* Ge3Sn3N8 in Pm: PET-OMat-S (machine-learned potential) enthalpy of formation 0.13 eV atom⁻¹